Calculated properties

Task: estimate the r2SCAN+rVV10 result for CsLa3Sb2Te2 (P63/mmc).
Answer: formation energy per atom -1.63 eV/atom

Task: estimate the r2SCAN+rVV10 result for CsCu2NbTe4 (Pma2).
Answer: formation energy per atom -0.55 eV/atom

Task: estimate the r2SCAN+rVV10 result for GaCaN (P4/nmm).
Answer: formation energy per atom -0.91 eV/atom

Task: estimate the r2SCAN meta-GGA result for PbAsF₉ (C2/c).
Answer: formation energy per atom -2.12 eV/atom

Task: estimate the r2SCAN meta-GGA result for Cd4B6O12Te (I-43m).
Answer: formation energy per atom -2.05 eV/atom

Task: estimate the DFT (PBEsol) result for Ru₂ZrEr (P4/mmm).
Answer: formation energy per atom -0.53 eV/atom

Q: What does r2SCAN meta-GGA give for L21 AlNbNi₂?
A: The formation energy per atom is -0.45 eV/atom.

Q: What does r2SCAN meta-GGA give for Si3BC3P (P3m1)?
A: The formation energy per atom is -0.27 eV/atom.

Q: What does DFT (PBE) give for Ru₂Co₃Y₂B₄ (Fmmm)?
A: The formation energy per atom is -0.48 eV/atom.

Task: estimate the r2SCAN+rVV10 result for HoNa₃Cl₆ (P2₁/c).
Answer: formation energy per atom -2.37 eV/atom

Q: What does HSE06+D3 give for Al₂BeTe₄ (I4̄2m)?
A: The formation energy per atom is -0.39 eV/atom.

Q: What does r2SCAN meta-GGA give for Tb3Cu4Si4 (Immm)?
A: The formation energy per atom is -0.68 eV/atom.

Task: estimate the r2SCAN+rVV10 result for ZnErCsSe₃ (Cmcm).
Answer: formation energy per atom -1.66 eV/atom

Q: What does r2SCAN meta-GGA give for MoCuO₄-III (P1̄)?
A: The formation energy per atom is -1.65 eV/atom.
Experiment gives it a formation enthalpy of -1.638 eV/atom.

Task: estimate the r2SCAN+rVV10 result for K₃BP₂ (Immm).
Answer: formation energy per atom -0.53 eV/atom

Task: estimate the r2SCAN+rVV10 result for BaP (Fm3̄m).
Answer: formation energy per atom -0.80 eV/atom